Relaxed structures from a DFT study of Si on Ga's site next to a vacancy of In in InGaZnO4 (P2/m)

They can include metastable forms and reference structures, such as a clean host or a free molecule. Learned potentials proposed many of the starting structures, and made any amorphous part.

A periodic cell (Ga23In23O96SiZn24, charge +1, net moment 1 μB), relaxed in HSE06:
167
Lattice="-6.6269 -7.6318 8.5523 -6.6422 7.5823 -8.6074 -3.3892 -9.5682 -8.6349" pbc="T T T"
O -9.97 -1.674 -14.883
Ga -8.362 -2.855 -14.743
O -13.309 -5.8 -12.862
O -6.73 -5.753 -12.832
O -8.389 -2.888 -12.812
O -9.876 -0.118 -12.796
O -10 -5.79 -12.7
O -11.638 -2.925 -12.703
O -8.329 2.78 -12.672
In -11.668 -4.849 -11.715
In -8.359 -4.811 -11.733
In -6.699 -1.963 -11.665
In -8.315 0.865 -11.688
In -10.056 -1.926 -11.614
O -11.704 -6.767 -10.69
O -6.72 -3.89 -10.669
O -8.347 -6.718 -10.564
O -9.981 -3.905 -10.575
O -8.358 -1.023 -10.647
Zn -4.992 -6.727 -8.796
Zn -11.668 -6.74 -8.706
Ga -8.356 -6.744 -8.654
Zn -13.316 -3.932 -8.697
Ga -10.01 -3.884 -8.68
Zn -6.66 -3.882 -8.69
Zn -8.332 -1.025 -8.662
Ga -13.378 -9.598 -8.643
Ga -5.042 -1.01 -8.592
Ga -6.697 1.851 -8.595
O -13.43 -7.694 -8.391
O -6.712 -7.679 -8.379
O -6.727 3.736 -8.412
O -9.946 -7.646 -8.301
O -8.408 -4.861 -8.337
O -11.574 -4.802 -8.282
O -10.035 -2.04 -8.345
O -6.627 -1.957 -8.291
O -8.293 0.919 -8.291
O -4.98 -4.848 -8.214
O -13.367 -9.617 -6.499
O -6.732 -9.591 -6.471
O -3.357 -3.858 -6.479
O -11.699 -1.056 -6.476
O -9.944 -9.546 -6.357
O -8.341 -6.765 -6.42
O -13.255 -3.901 -6.355
O -6.621 -3.857 -6.351
O -5.064 -1.017 -6.445
O -6.709 1.85 -6.446
O -8.329 4.733 -6.448
O -15.23 -6.902 -6.349
O -11.596 -6.716 -6.346
O -10.018 -3.92 -6.337
O -8.25 -0.971 -6.338
O -9.917 1.888 -6.35
O -4.952 4.819 -6.318
Zn -6.574 -7.657 -6.218
O -4.706 -6.807 -6.227
Zn -8.321 -4.823 -6.156
Zn -11.664 -10.536 -6.095
Ga -8.33 -10.508 -6.148
Zn -5.03 -10.484 -6.066
Zn -13.347 -7.69 -6.119
Ga -9.967 -7.67 -6.132
Ga -11.637 -4.839 -6.123
Ga -4.937 -4.803 -6.113
Ga -6.649 -1.955 -6.112
Zn -9.978 -1.95 -6.078
Zn -3.351 -1.92 -6.063
Ga -8.293 0.909 -6.132
Zn -5.006 0.925 -6.052
Zn -6.645 3.786 -6.053
Si -3.321 -7.645 -5.816
O -4.973 -4.635 -4.267
O -9.997 -13.366 -4.152
O -8.324 -10.5 -4.198
O -9.966 -7.67 -4.187
O -6.784 -7.74 -4.209
O -11.663 -4.824 -4.187
O -8.322 -4.808 -4.156
O -13.308 -1.995 -4.246
O -6.667 -1.957 -4.183
O -8.3 0.899 -4.195
O -11.637 -10.514 -4.105
O -13.274 -7.683 -4.131
O -9.955 -1.933 -4.085
O -3.329 -1.869 -4.084
O -11.598 0.908 -4.122
O -4.983 0.939 -4.063
In -11.671 -12.439 -3.16
In -8.343 -12.429 -3.169
In -3.375 -3.809 -3.165
In -9.993 -9.591 -3.067
In -11.653 -6.728 -3.096
In -13.321 -3.87 -3.093
In -6.583 -3.9 -3.087
In -10.01 -3.829 -3.071
In -11.639 -1.001 -3.129
In -8.309 -1.006 -3.056
In -5.002 -0.976 -3.055
In -1.685 -0.962 -3.09
In -9.94 1.853 -3.13
In -6.641 1.874 -3.053
In -3.332 1.894 -3.106
In -6.637 -9.606 -2.978
In -8.347 -6.723 -2.996
O -11.717 -14.35 -2.197
O -8.315 -14.327 -2.099
O -6.71 -11.558 -2.074
O -8.338 -8.645 -2.066
O -10.029 -5.741 -2.094
O -11.681 -2.892 -2.084
O -4.993 -2.887 -2.058
O -6.67 -0.039 -2.056
O -9.999 -11.52 -1.965
O -11.654 -8.629 -1.986
O -13.323 -5.782 -1.988
O -6.884 -5.659 -1.952
O -8.314 -2.916 -1.987
O -5.043 -8.835 -1.86
O -3.223 -5.65 -1.923
O -1.711 -2.871 -1.95
O -9.985 -0.027 -1.946
O -3.32 0.01 -1.934
Ga -8.38 -14.366 -0.21
Zn -8.345 -8.631 -0.065
Zn -10.003 -5.741 -0.095
Ga -6.715 -5.746 -0.058
Zn -11.652 -2.868 -0.096
Zn -4.987 -2.867 -0.083
Zn -6.639 -0.023 -0.068
O -9.945 -15.254 -0.002
Ga -9.999 -11.522 -0.021
Ga -5.052 -8.648 -0.006
Ga -8.323 -2.892 -0.039
Ga -1.686 -2.865 -0.006
Ga -3.319 -0.021 -0.009
O -10.065 -9.629 0.14
O -11.711 -6.756 0.147
Zn -3.398 -5.759 0.082
O -8.388 -12.54 0.206
O -5.114 -6.742 0.172
O -6.707 -3.852 0.205
O -8.371 -1.006 0.163
O -1.695 -0.973 0.227
O -6.662 -9.586 0.338
O -8.309 -6.685 0.295
O -9.938 -3.793 0.276
O -3.282 -3.791 0.336
O -11.624 -0.917 0.344
O -4.92 -0.925 0.309
O -6.713 -5.757 2.13
O -8.354 -2.89 2.134
O -8.267 -8.569 2.235
O -9.931 -5.693 2.229
O -4.906 -2.813 2.283
Ga -6.664 -9.576 2.424
Ga -8.312 -6.679 2.412
Ga -9.96 -3.804 2.413
Zn -8.331 -12.474 2.489
Zn -5.026 -6.695 2.51
Zn -6.639 -3.818 2.489
Ga -3.288 -3.785 2.453
O -8.315 -6.686 4.353
In -6.637 -5.728 5.463
O -6.672 -7.658 6.443
Zn -6.646 -7.593 8.413

A periodic cell (Ga23In23O96SiZn24, charge -1, net moment 1 μB), relaxed in HSE06:
167
Lattice="-6.6269 -7.6318 8.5523 -6.6422 7.5823 -8.6074 -3.3892 -9.5682 -8.6349" pbc="T T T"
O -9.96 -1.666 -14.897
Ga -8.366 -2.855 -14.725
O -13.304 -5.791 -12.868
O -6.744 -5.75 -12.808
O -8.387 -2.893 -12.8
O -9.853 -0.12 -12.804
O -10 -5.781 -12.679
O -11.613 -2.918 -12.731
O -8.323 2.778 -12.671
In -11.674 -4.812 -11.699
In -8.366 -4.809 -11.667
In -6.694 -1.961 -11.663
In -8.302 0.865 -11.692
In -10.062 -1.921 -11.599
O -11.721 -6.753 -10.705
O -6.705 -3.876 -10.664
O -8.35 -1.013 -10.652
O -8.349 -6.736 -10.554
O -9.998 -3.887 -10.557
Zn -5.013 -6.745 -8.764
Ga -13.386 -9.599 -8.651
Zn -11.685 -6.73 -8.717
Zn -6.67 -3.885 -8.659
Zn -8.326 -1.022 -8.665
Ga -6.711 -9.585 -8.618
Ga -8.364 -6.736 -8.602
Ga -10.014 -3.883 -8.616
Ga -5.04 -1.009 -8.6
Ga -6.681 1.851 -8.599
O -13.445 -7.7 -8.407
O -6.717 -7.689 -8.384
O -8.403 -4.851 -8.434
O -10.027 -2.008 -8.353
O -6.714 3.732 -8.42
O -9.982 -7.651 -8.35
O -11.626 -4.794 -8.337
O -6.624 -1.942 -8.302
O -8.279 0.925 -8.291
O -4.969 -4.854 -8.233
O -13.382 -9.608 -6.492
O -6.733 -9.625 -6.524
O -8.391 -6.75 -6.515
O -10.042 -3.922 -6.459
O -3.355 -3.868 -6.481
O -8.318 4.727 -6.459
O -9.954 -9.545 -6.395
O -15.232 -6.895 -6.365
O -11.62 -6.704 -6.384
O -6.597 -3.849 -6.382
O -11.697 -1.071 -6.444
O -5.063 -1.015 -6.433
O -6.702 1.856 -6.437
O -13.267 -3.898 -6.343
O -8.24 -0.972 -6.33
O -9.902 1.887 -6.341
O -4.955 4.821 -6.315
Ga -8.339 -10.513 -6.163
O -4.699 -6.806 -6.246
Ga -11.641 -4.826 -6.154
Zn -11.672 -10.527 -6.096
Zn -5.028 -10.479 -6.08
Zn -13.354 -7.68 -6.123
Ga -9.986 -7.664 -6.147
Zn -6.654 -7.684 -6.057
Zn -8.321 -4.822 -6.068
Ga -4.944 -4.814 -6.115
Zn -9.972 -1.974 -6.089
Ga -6.639 -1.97 -6.104
Zn -3.354 -1.931 -6.065
Ga -8.28 0.904 -6.124
Zn -5.002 0.921 -6.039
Zn -6.64 3.788 -6.025
Si -3.325 -7.636 -5.819
O -4.961 -4.628 -4.27
O -10 -13.368 -4.15
O -8.371 -10.524 -4.238
O -6.844 -7.756 -4.185
O -10.018 -7.678 -4.228
O -11.647 -4.823 -4.212
O -13.304 -2.001 -4.234
O -6.66 -1.961 -4.176
O -8.293 0.899 -4.191
O -11.638 -10.511 -4.11
O -13.269 -7.678 -4.137
O -8.308 -4.783 -4.108
O -9.943 -1.947 -4.094
O -3.328 -1.876 -4.077
O -11.593 0.906 -4.12
O -4.986 0.93 -4.049
In -11.67 -12.435 -3.15
In -8.342 -12.403 -3.183
In -3.378 -3.816 -3.162
In -9.983 -9.567 -3.089
In -6.64 -9.485 -3.083
In -11.623 -6.73 -3.112
In -8.242 -6.714 -3.077
In -6.603 -3.951 -3.08
In -13.297 -3.878 -3.104
In -9.952 -3.872 -3.079
In -11.623 -1.018 -3.139
In -8.303 -1.019 -3.062
In -1.683 -0.967 -3.084
In -9.938 1.86 -3.142
In -3.337 1.891 -3.08
In -5.007 -0.991 -3.043
In -6.639 1.88 -3.028
O -11.712 -14.351 -2.187
O -8.307 -14.309 -2.112
O -6.725 -11.481 -2.13
O -10.008 -5.785 -2.099
O -11.648 -2.914 -2.093
O -4.998 -2.904 -2.055
O -6.678 -0.044 -2.056
O -10.004 -11.511 -1.971
O -11.659 -8.629 -1.987
O -8.379 -8.644 -2.05
O -13.307 -5.784 -1.992
O -1.698 -2.884 -1.953
O -9.984 -0.028 -1.953
O -3.216 -5.661 -1.919
O -6.879 -5.641 -1.858
O -8.312 -2.887 -1.949
O -3.316 -0.007 -1.926
O -5.04 -8.852 -1.846
Ga -8.383 -14.355 -0.223
Zn -6.686 -11.475 -0.156
Zn -8.349 -8.624 -0.091
Zn -9.981 -5.756 -0.128
Zn -11.635 -2.88 -0.106
Zn -4.992 -2.878 -0.085
Zn -6.65 -0.024 -0.066
O -9.94 -15.257 -0.04
Ga -10.005 -11.521 -0.031
Ga -5.046 -8.648 -0.009
Ga -6.711 -5.749 -0.026
Ga -8.326 -2.891 -0.025
Ga -1.676 -2.871 -0.01
Zn -3.391 -5.767 0.086
O -8.382 -12.528 0.185
O -10.07 -9.631 0.161
O -11.703 -6.755 0.16
O -5.096 -6.75 0.227
O -8.387 -1.003 0.188
O -1.68 -0.983 0.213
O -9.934 -3.812 0.293
O -6.71 -3.838 0.267
O -3.273 -3.798 0.328
O -11.62 -0.93 0.337
O -4.933 -0.938 0.285
O -6.666 -9.57 0.359
O -8.312 -6.694 0.357
O -6.71 -5.761 2.16
O -8.371 -2.885 2.161
O -8.271 -8.579 2.273
O -9.936 -5.692 2.267
O -4.899 -2.824 2.269
Ga -6.666 -9.579 2.426
Ga -8.316 -6.686 2.424
Ga -9.968 -3.808 2.439
Zn -8.331 -12.47 2.484
Zn -5.019 -6.707 2.507
Zn -6.644 -3.814 2.491
Ga -3.281 -3.785 2.452
O -8.316 -6.688 4.371
In -6.635 -5.727 5.472
O -6.655 -7.67 6.438
Zn -6.638 -7.598 8.41

A periodic cell (Ga23In23O96SiZn24, net moment 2 μB), relaxed in HSE06:
167
Lattice="-6.6269 -7.6318 8.5523 -6.6422 7.5823 -8.6074 -3.3892 -9.5682 -8.6349" pbc="T T T"
O -9.944 -1.653 -14.834
O -8.195 -2.969 -12.884
O -13.278 -5.759 -12.845
O -6.739 -5.761 -12.826
O -10.012 -5.793 -12.7
O -8.316 2.831 -12.67
In -8.408 -4.735 -11.695
In -8.35 0.928 -11.686
In -11.633 -4.862 -11.594
O -11.718 -6.818 -10.682
O -6.692 -3.875 -10.674
O -8.341 -6.733 -10.562
O -10.03 -4.08 -10.502
O -8.203 -0.948 -10.528
Zn -5.012 -6.744 -8.772
Zn -11.68 -6.746 -8.701
Zn -6.675 -3.893 -8.698
Ga -13.373 -9.588 -8.64
Ga -6.708 -9.568 -8.647
Ga -8.353 -6.725 -8.632
Ga -10.027 -3.91 -8.648
Ga -5.054 -1.024 -8.611
Ga -6.683 1.841 -8.596
Ga -8.309 4.72 -8.611
Zn -8.377 -1.057 -8.518
O -13.449 -7.683 -8.401
O -6.721 -7.686 -8.386
O -8.384 -4.856 -8.358
O -10.082 -2.029 -8.391
O -6.72 3.723 -8.426
O -9.957 -7.643 -8.31
O -11.638 -4.822 -8.279
O -6.636 -1.964 -8.272
O -8.278 0.908 -8.287
O -4.984 -4.851 -8.229
O -13.335 -9.594 -6.54
O -6.721 -9.6 -6.477
O -11.705 -1.054 -6.457
O -8.309 4.752 -6.466
O -9.928 -9.553 -6.385
O -8.362 -6.771 -6.437
O -10.044 -3.915 -6.431
O -3.395 -3.877 -6.435
O -5.06 -1.019 -6.434
O -6.696 1.847 -6.45
O -4.95 4.795 -6.375
O -15.237 -6.895 -6.337
O -4.731 -6.819 -6.271
O -11.616 -6.719 -6.346
O -13.277 -3.888 -6.349
O -6.576 -3.855 -6.296
O -8.26 -0.982 -6.337
O -9.881 1.915 -6.324
Ga -14.944 -10.498 -6.181
Ga -8.318 -10.511 -6.153
Zn -4.964 -10.436 -6.231
Ga -9.98 -7.67 -6.157
Ga -11.644 -4.83 -6.157
Zn -11.648 -10.538 -6.125
Zn -13.36 -7.676 -6.123
Zn -6.652 -7.683 -6.057
Zn -8.326 -4.821 -6.08
Ga -4.961 -4.837 -6.116
Zn -10.004 -1.983 -6.066
Ga -6.636 -1.969 -6.112
Ga -8.285 0.916 -6.126
Zn -3.36 -1.937 -6.049
Zn -4.998 0.918 -6.049
Zn -6.637 3.784 -6.031
Si -3.336 -7.622 -5.804
O -9.989 -13.361 -4.154
O -5.144 -10.581 -4.221
O -8.317 -10.491 -4.207
O -10.006 -7.683 -4.216
O -3.346 -7.517 -4.178
O -5.002 -4.855 -4.188
O -11.657 -4.826 -4.204
O -13.302 -1.986 -4.243
O -6.661 -1.949 -4.179
O -8.285 0.89 -4.194
O -11.59 -10.534 -4.142
O -13.328 -7.67 -4.124
O -6.648 -7.645 -4.088
O -8.311 -4.797 -4.083
O -9.94 -1.94 -4.079
O -3.337 -1.928 -4.062
O -11.587 0.915 -4.132
O -4.972 0.926 -4.063
In -11.68 -12.447 -3.163
In -8.33 -12.407 -3.176
In -13.318 -9.636 -3.223
In -9.935 1.86 -3.153
In -10.003 -9.584 -3.078
In -11.658 -6.736 -3.108
In -8.331 -6.71 -3.095
In -13.296 -3.863 -3.094
In -9.983 -3.862 -3.078
In -6.656 -3.867 -3.091
In -3.355 -3.844 -3.061
In -11.625 -1.005 -3.139
In -4.993 -0.982 -3.053
In -3.34 1.911 -3.089
In -6.678 -9.523 -2.982
In -5.002 -6.769 -2.977
In -8.309 -0.996 -3.041
In -6.619 1.883 -3.041
O -11.702 -14.357 -2.191
O -8.306 -14.306 -2.112
O -6.705 -11.484 -2.082
O -8.403 -8.611 -2.066
O -10.016 -5.783 -2.094
O -11.657 -2.898 -2.085
O -5.02 -2.91 -2.069
O -6.658 -0.044 -2.055
O -9.995 -11.516 -1.976
O -11.694 -8.648 -2.005
O -13.313 -5.787 -1.991
O -3.356 -5.747 -2.033
O -8.306 -2.903 -1.959
O -5.211 -8.539 -1.862
O -6.673 -5.737 -1.941
O -1.686 -2.849 -1.935
O -9.987 -0.024 -1.946
O -3.308 -0.006 -1.94
Ga -8.385 -14.352 -0.226
Zn -6.695 -11.498 -0.087
Zn -8.352 -8.622 -0.082
Zn -9.989 -5.758 -0.109
Zn -3.334 -5.728 -0.052
Zn -11.637 -2.879 -0.087
Zn -4.983 -2.873 -0.085
Zn -6.627 -0.018 -0.068
O -9.94 -15.252 -0.014
Ga -10.021 -11.526 -0.037
Ga -5.054 -8.626 -0.006
Ga -6.672 -5.75 -0.006
Ga -8.324 -2.894 -0.019
O -10.075 -9.639 0.149
O -11.704 -6.775 0.143
O -8.408 -12.527 0.207
O -5.052 -6.712 0.245
O -6.701 -3.858 0.205
O -8.363 -1.004 0.16
O -1.67 -0.951 0.233
O -6.665 -9.571 0.339
O -8.276 -6.677 0.293
O -9.927 -3.814 0.263
O -3.268 -3.778 0.324
O -11.619 -0.915 0.347
O -4.905 -0.935 0.294
O -6.707 -5.756 2.145
O -8.357 -2.9 2.124
O -8.282 -8.572 2.244
O -9.925 -5.703 2.22
O -4.894 -2.818 2.284
Ga -6.668 -9.57 2.424
Ga -8.309 -6.681 2.418
Ga -9.966 -3.815 2.434
Zn -8.346 -12.462 2.499
Zn -4.984 -6.68 2.487
Zn -6.634 -3.813 2.497
Ga -3.264 -3.775 2.462
O -8.318 -6.687 4.355
In -8.312 -8.596 5.447
In -6.632 -5.723 5.454
O -6.66 -7.657 6.424
Zn -6.612 -7.582 8.379

A periodic cell (Ga23In23O96SiZn24, charge -2), relaxed in HSE06:
167
Lattice="-6.6269 -7.6318 8.5523 -6.6422 7.5823 -8.6074 -3.3892 -9.5682 -8.6349" pbc="T T T"
O -9.943 -1.652 -14.853
O -13.335 -5.791 -12.867
O -8.139 -3.004 -12.919
O -6.737 -5.768 -12.826
O -9.994 -5.785 -12.727
O -8.31 2.776 -12.627
In -11.639 -4.763 -11.691
In -8.417 -4.716 -11.7
In -6.763 -1.954 -11.688
In -8.336 0.839 -11.594
O -11.723 -6.763 -10.725
O -6.702 -3.893 -10.652
O -8.343 -6.733 -10.567
O -8.132 -0.914 -10.564
O -10.026 -4.145 -10.473
Zn -11.678 -6.709 -8.752
Zn -5.015 -6.737 -8.762
Ga -13.373 -9.581 -8.65
Zn -6.672 -3.89 -8.688
Zn -8.345 -1.045 -8.691
Ga -6.716 -9.576 -8.618
Ga -8.359 -6.719 -8.642
Ga -10.025 -3.899 -8.646
Ga -5.031 -1.025 -8.61
Ga -6.672 1.841 -8.594
Ga -8.315 4.722 -8.579
O -13.435 -7.672 -8.426
O -6.727 -7.678 -8.399
O -10.075 -2.02 -8.37
O -6.713 3.727 -8.418
O -9.969 -7.631 -8.336
O -8.378 -4.854 -8.336
O -11.642 -4.803 -8.252
O -8.272 0.931 -8.25
O -4.974 -4.843 -8.218
O -6.598 -1.974 -8.23
O -13.34 -9.585 -6.577
O -6.763 -9.593 -6.524
O -8.37 -6.777 -6.452
O -8.322 4.721 -6.496
O -9.96 -9.548 -6.407
O -15.237 -6.905 -6.382
O -11.606 -6.71 -6.36
O -10.037 -3.911 -6.418
O -3.382 -3.887 -6.409
O -11.705 -1.055 -6.433
O -5.034 -1.018 -6.41
O -6.68 1.846 -6.438
O -4.941 4.792 -6.406
O -4.73 -6.82 -6.303
O -13.287 -3.897 -6.316
O -6.569 -3.865 -6.277
O -8.246 -0.982 -6.333
O -9.894 1.907 -6.33
Ga -14.951 -10.492 -6.191
Ga -8.347 -10.512 -6.157
Ga -9.988 -7.667 -6.163
Ga -11.641 -4.825 -6.158
Ga -8.282 0.91 -6.161
Zn -11.679 -10.522 -6.079
Zn -13.348 -7.672 -6.121
Zn -6.652 -7.685 -6.074
Zn -8.323 -4.827 -6.086
Ga -4.954 -4.841 -6.107
Zn -9.978 -1.968 -6.097
Ga -6.629 -1.964 -6.14
Zn -6.635 3.787 -6.052
Zn -5.027 -10.47 -6.048
Zn -3.344 -1.944 -6.036
Zn -4.988 0.919 -6.047
Si -3.335 -7.625 -5.817
O -5.21 -10.606 -4.177
O -8.385 -10.51 -4.234
O -9.99 -7.679 -4.227
O -13.279 -7.642 -4.16
O -3.349 -7.47 -4.207
O -4.995 -4.858 -4.183
O -11.64 -4.821 -4.204
O -13.305 -1.996 -4.225
O -6.652 -1.949 -4.188
O -8.29 0.899 -4.211
O -10.008 -13.358 -4.145
O -11.635 -10.503 -4.109
O -6.634 -7.623 -4.115
O -8.305 -4.807 -4.089
O -9.942 -1.938 -4.09
O -11.603 0.915 -4.123
O -4.969 0.929 -4.059
O -3.328 -1.942 -4.044
In -11.697 -12.426 -3.158
In -8.335 -12.403 -3.172
In -9.936 1.878 -3.161
In -10 -9.584 -3.082
In -6.603 -9.569 -3.069
In -11.65 -6.742 -3.109
In -8.312 -6.73 -3.1
In -13.294 -3.881 -3.083
In -9.976 -3.865 -3.092
In -6.65 -3.87 -3.107
In -11.625 -1.005 -3.136
In -8.308 -0.987 -3.071
In -4.993 -0.981 -3.051
In -1.686 -0.972 -3.077
In -6.632 1.909 -3.059
In -3.343 1.913 -3.075
In -4.988 -6.786 -2.978
In -3.342 -3.868 -3.042
O -11.712 -14.344 -2.182
O -8.317 -14.308 -2.104
O -6.752 -11.505 -2.054
O -8.356 -8.642 -2.103
O -9.994 -5.789 -2.098
O -11.643 -2.899 -2.086
O -5.023 -2.913 -2.073
O -6.668 -0.029 -2.073
O -10.009 -11.518 -1.965
O -11.619 -8.632 -1.981
O -13.261 -5.758 -1.97
O -3.373 -5.752 -2.009
O -8.301 -2.899 -1.977
O -9.984 -0.016 -1.96
O -6.672 -5.732 -1.943
O -1.681 -2.859 -1.919
O -3.314 -0.006 -1.929
O -5.27 -8.503 -1.824
Ga -8.387 -14.353 -0.212
Zn -6.702 -11.5 -0.095
Zn -8.322 -8.637 -0.13
Zn -9.977 -5.767 -0.116
Zn -11.632 -2.882 -0.089
Zn -4.995 -2.876 -0.087
Zn -6.645 -0.009 -0.082
O -9.947 -15.256 -0.048
Ga -10.01 -11.526 -0.033
Ga -5.053 -8.627 0.005
Ga -6.676 -5.756 -0.014
Zn -3.338 -5.734 -0.036
Ga -8.326 -2.888 -0.036
O -8.369 -1.007 0.131
O -8.413 -12.531 0.221
O -10.044 -9.642 0.172
O -11.688 -6.775 0.169
O -6.717 -3.864 0.201
O -1.686 -0.957 0.235
O -8.27 -6.699 0.289
O -5.063 -6.709 0.275
O -9.914 -3.823 0.251
O -3.286 -3.78 0.312
O -11.619 -0.913 0.328
O -4.935 -0.936 0.266
O -6.662 -9.58 0.376
O -8.363 -2.88 2.128
O -9.911 -5.699 2.222
O -6.72 -5.748 2.156
O -8.274 -8.569 2.277
O -4.915 -2.819 2.253
Ga -6.667 -9.577 2.438
Ga -8.307 -6.687 2.436
Ga -9.963 -3.809 2.44
Zn -8.344 -12.487 2.548
Zn -4.994 -6.678 2.496
Zn -6.649 -3.808 2.508
Ga -3.283 -3.782 2.459
O -8.32 -6.69 4.376
In -6.637 -5.719 5.486
O -6.66 -7.664 6.441
Zn -6.641 -7.595 8.417
